{"compound": "decomposition of chemisorbed or physisorbed CH3NCH2 to surface-bound CH3NCH and H on Co/Si-terminated CoSi2(110)", "method": "optB88-vdW//rev-vdW-DF2", "remark": "the same calculation in rev-vdW-DF2 missed its lab check", "activation energy from the adsorbed reactant [eV]": 0.65, "ETS relative to the gas-phase reactant [eV]": -1.33}
{"compound": "hydroxylated (-111) face of monoclinic-phase HfO2 bearing 2.3 terminal and 2.3 bridging OH groups per square nanometer", "system": "surface Hf atom (bonded to 6 O, and to C of the adsorbate; 1.6 Å below the adsorbate-free surface's top heavy atom) beside the adsorbed product of the step Ni(CO)4 → Ni(CO)3* + CO, adsorbate coverage of 0.76 per nm²", "method": "PBEsol ΔSCF on r2SCAN+rVV10 geometries", "remark": "its lab check passed, but had no case like this; its calibration, in a metal, may not carry over; the product may have lower forms; less sure, as electrons probably drifted into a level that the hole pulls down; less sure for a transition metal in a compound", "binding energy Eb of the hafnium 4f7/2 level with respect to the vacuum level of the surface without adsorbates (calibrated to one measured line) [eV]": 21.11}
{"compound": "rutile SnO2", "space_group": "P42/mnm", "system": "Hf migration by the vacancy mechanism, path: the lowest for long-range travel along one line, on Sn's site, paired with a vacancy of Sn, charge -4", "method": "r²SCAN", "remark": "depends on the cell's size; not checked against measurements", "migration energy Em at ΔV/V0 = -1.5% (hydrostatic) [eV]": 3.527, "migration energy Em at ΔV/V0 = +1.5% (hydrostatic) [eV]": 3.506, "migration energy at -2% biaxial strain in the (001) plane [eV]": 3.502, "migration energy at +2% biaxial strain in the (001) plane [eV]": 3.375, "activation energy for migration in the most favorable orientation, uniaxially stressed along [100] to -1% strain [eV]": 3.449, "activation energy for migration in the most favorable orientation, uniaxially stressed along [100] to +1% strain [eV]": 3.442}
{"compound": "a Ge vacancy near the interface of HfO2/SiO2 on Si0.75Ge0.25(001) strained to Si", "system": "1.7 Å into the Si0.75Ge0.25 from interface 4, the lower (001) face of Si0.75Ge0.25 against SiO2, at a site bonded to 4 Si", "method": "TASK", "remark": "one site in one model; shallow levels aren't counted; includes a wider rearrangement of the stack; the defect moves or rebonds away from this site", "charge state with the lowest formation energy at every Fermi level in the Si0.75Ge0.25 gap [e]": 0.00}
{"compound": "As vacancy near the interface of Al2O3 on an As-terminated GaAs(001) surface", "system": "0.7 Å below the upper Al2O3/As-terminated GaAs(001) interface (interface 1), in the GaAs", "method": "r²SCAN", "remark": "one site in one model; includes a wider rearrangement of the stack; the defect moves or rebonds away from this site; the same calculation in HSE06 missed its lab check", "E(0/-1) − EV, with EV of GaAs [eV]": 0.16}
{"compound": "gas-phase dissociative ionization e⁻ + Se(NEt2)(OH) → Se(OH)⁺ + NEt2 + 2 e⁻", "method": "r2SCAN-D4//ωB97X-D3(BJ)", "remark": "not checked against measurements", "0 K thermochemical limit for the reaction [eV]": 11.12}
{"compound": "In-Zn-O in the amorphous phase (In:Zn at. ratio 1:3)", "system": "O atom (bonded to 2 In and 2 Zn; 2.68 Å from the defect) at an O vacancy holding one H (charge +1; as H on metal; the missing O was bonded to 1 In and 3 Zn; nearest metals Zn at 1.8 Å, In at 2.1 Å, Zn at 2.5 Å, Zn at 2.6 Å and Zn at 2.9 Å)", "method": "r²SCAN", "remark": "such values missed their lab check; a learned potential made the glass", "¹⁷O quadrupole coupling C_Q (eQV_zz/h) [MHz]": 3.97, "ηQ": 0.48}
{"compound": "bare Ir(111)", "system": "ordered monolayer of the carboxylic acid C13H10O2 (R-COOH → RCOO* + ½ H2, R = biphenyl-4-yl), 5.24 molecules per nm², 2 per cell", "method": "optB88-vdW on rev-vdW-DF2 geometries", "remark": "not checked against measurements; a thicker slab probably binds a little more strongly", "ΔE_rxn per molecule (vs uncoated surface + gas, negative if favourable) [eV]": -1.67}
{"compound": "cerium-doped HfO2, antipolar orthorhombic phase (Pbca), dopant concentration 12.5% of cation sites", "system": "Hf28Ce4O64 SQS supercell, one configuration, matched to the polar phase's (111) plane at +2% biaxial strain, own lowest-energy orientation", "method": "LDA", "remark": "not checked against measurements", "energy relative to the polar orthorhombic Pca2_1 film [meV per formula unit]": 0.7}
{"compound": "interstitial C near the interface of nitrided SiO2 on 4H-SiC(11-20)", "system": "2.3 Å into the 4H-SiC from interface 2, bonded to 1 C + 1 N + 1 Si at charge +2, bonded to 4 Si at charge -1", "method": "HSE", "remark": "one site in one model; the defect moves or rebonds away from this site", "total spin magnetisation in charge state +1 [μB]": 1, "shortest bond length of the C atom, to Si, charge state +1 [Å]": 1.848, "IAO charge on the carbon atom (q = +1) [e]": -1.09, "Hirshfeld spin moment of the N atom carrying the most spin, charge state +1 [μB]": 0.47}
{"compound": "Ag single atom on pristine InSe monolayer, free-standing", "method": "rev-vdW-DF2 on r2SCAN+rVV10 geometries", "remark": "the same calculation in r2SCAN+rVV10 missed its lab check", "E_bind at the most favourable binding site, free-atom reference, positive when bound [eV]": 0.76}
{"compound": "beta-silicon nitride", "space_group": "P6_3/m", "system": "Si–Si complex (Si_N–Si_N), charge +1, spin 1/2, on the N site with 3 Si at a mean 1.73 Å and the N site with 3 Si at a mean 1.73 Å, about C3 symmetry, nucleus: Si with 4 Si at 2.20 to 2.43 Å, part of the defect, 2.43 Å from the atom with the most spin", "method": "DD-PBE0 on HSE06 geometries", "remark": "this charge is never the stable one; the isotropic part lacks core polarization", "²⁹Si isotropic hf coupling (Axx + Ayy + Azz)/3 [MHz]": -55.5, "²⁹Si dipolar hyperfine coupling T (A∥ = a_iso + 2T) [MHz]": -42.9}
{"compound": "fluorinated m-HfO2(-111) with 18.3 F/nm²", "system": "reaction Hf(C2H5)* + F* + Zn(C2H5)2(g) → Hf(C2H5)2* + ZnF(C2H5)(g) at a top Hf atom (originally bonded to 6 F; already out on the surface, 6.3 Å from its lattice site), reconstructed surface, 1.31 nm² cell", "method": "ωB97M-V//r2SCAN+rVV10", "remark": "not checked against measurements; the surface has many rebuilt forms, and lower ones may exist; the surface is metastable, as it has a lower form", "energy change on ligand uptake [eV]": 1.15}
{"compound": "Ni at the Σ13 (431)[-111] symmetric tilt grain boundary in bcc Mo", "system": "substituting for Mo 2.3 Å from the boundary plane, one solute atom per 1.01 nm²", "method": "r²SCAN", "remark": "this method missed its lab check", "segregation energy ΔE_seg from a bulk Mo substitutional site (negative if bound) [eV]": -0.46}
{"compound": "zinc-blende gallium(III) phosphide", "space_group": "F-43m", "system": "substitutional Hf on the Ga site (Hf_Ga), total magnetization (μB): 1 for q = 0, 2 for q = -1", "method": "HISS + one-dimensional multiphonon theory with HSE06 coupling", "remark": "such values missed their lab check badly, and real capture can be far faster", "direct MPE electron capture cross section at room temperature (initial charge 0) [cm²]": 1.9e-15}
{"compound": "h-boron nitride", "system": "O–C complex (O_N–C_B), at the measured lattice, charge 0, atom: B with 1 O at 1.39 Å and 2 N at 1.44 to 1.46 Å, 1.4 Å from the defect", "method": "r²SCAN", "ground-state partial charge on boron from Bader analysis [e]": 2.27, "Δq_Bader(B) relative to the pristine bulk [e]": 0.05}
{"compound": "4H-silicon carbide", "system": "Mg–Ga complex (Mg_Si–Ga_Si), 4H polytype, charge 0, Cs symmetry, local vibrational mode: the 2nd highest of 3, mostly of atoms other than the defect's Mg, in a phonon gap", "method": "HSE06 at r2SCAN's lattice", "remark": "its lab check passed, but had no case like this", "vibrational frequency in the harmonic approximation [cm^-1]": 649}
{"compound": "Ru(0001) with hcp-site O at one-quarter-monolayer coverage in a (2×2) arrangement", "system": "band of the Ti-Cl stretch of Cl bonded to Ti (one mode per cell) at the reacting site after the step TiCl4 → TiCl3* + Cl*, 1.0 nm² surface cell", "method": "r2SCAN+rVV10", "remark": "not checked against measurements; the product may have lower forms", "per-cell infrared absorption intensity for light polarized normal to the surface [km/mol]": 40}
{"compound": "t-phase Hf0.25Zr0.75O2 (P42/nmc) with 6.25% Ca (cation-site basis) and 3.12% compensating O vacancies (O-site basis)", "system": "unstressed, disorder represented by a single Zr23Hf7Ca2O62 quasirandom cell", "method": "GGA-PBEsol", "remark": "not checked against measurements; the tetragonal cell is distorted, and is tetragonal only on average", "calculated Eg (counting any defect levels) [eV]": 3.93}
{"compound": "In-Ga-O in the amorphous phase (In:Ga at. ratio 3:1)", "system": "In atom (bonded to 6 O at 2.06 to 2.35 Å), non-defective cell, melt-quench realization 7", "method": "r2SCAN with semicore states", "remark": "such values missed their lab check, which had only other elements; a learned potential made the glass", "QCC C_Q for In-115 [MHz]": 140}
{"compound": "In-Zn-O in the amorphous phase (In:Zn at. ratio 1:1)", "system": "10 O atoms (those within 4 Å of the defect) at an O vacancy (charge +2; the missing O was bonded to 4 In; nearest metals In at 1.7 Å, In at 2.5 Å, In at 2.7 Å, In at 2.7 Å and Zn at 3.5 Å)", "method": "r²SCAN", "remark": "not checked against measurements; a learned potential made the glass; the structure isn't a minimum in HSE06; without the cell's charged background, about 0.2 eV higher per unit of positive charge", "initial-state contribution to the mean oxygen 1s binding-energy shift from the same atoms in the absence of the defect [eV]": 0.27}
{"compound": "Al3Sc (scandium trialuminide)", "space_group": "Pm-3m", "system": "isolated 1.3 nm thick (110) slab, 9 atomic layers thick, Al-terminated top and bottom, top side covered with 4.2 ordered Cl adatoms per nm², current in the [1-10] direction at 300 K", "method": "PBEsol on rescaled r2SCAN geometries", "remark": "not checked against measurements", "ballistic Landauer conductance per unit width at μ − EF = -0.2 eV [G₀/nm]": 8.00, "ballistic Landauer conductance per unit width at μ − EF = -0.1 eV [G₀/nm]": 8.07, "ballistic Landauer conductance per unit width at μ − EF = +0.1 eV [G₀/nm]": 7.61, "ballistic Landauer conductance per unit width at μ − EF = +0.2 eV [G₀/nm]": 7.16}
{"compound": "Mg4 cluster on Co(0001)", "system": "lowest-energy 3D or upright configuration", "method": "RPBE", "closest Mg···Mg contact within the cluster [Å]": 3.07, "shortest distance to a surface Co atom [Å]": 2.52, "Bader net charge on the supported cluster (positive = electron-deficient) [e]": 2.57, "μ_spin(cluster), Hirshfeld [μB]": 0.6, "energy to detach the cluster from the support with its shape held frozen (positive if bound) [eV]": 4.30}
{"compound": "a bilayer of H-MoSeTe (Se-Mo-Te from the bottom) in AbA CbC stacking", "system": "sites lettered from the bottom, anions in capitals", "method": "r2SCAN+rVV10", "interlayer distance between facing atomic planes [Å]": 3.502, "interlayer shear mode frequency in the rigid-layer approximation [cm^-1]": 10.6, "rigid-layer LBM frequency [cm^-1]": 24.1}